DFT results

We ran HSE06 on a Li–Si defect pair (Li_i–Si_Hf) in monoclinic HfO2 (space group P21/c) and found that its binding energy Eb for Fermi level at the host's own trapped hole's level (positive if bound) is 0.49 eV, its binding energy Eb for Fermi energy at mid-gap (positive if bound) is 1.09 eV and its binding energy Eb for neutral pair from neutral constituents (positive if bound) is 1.81 eV.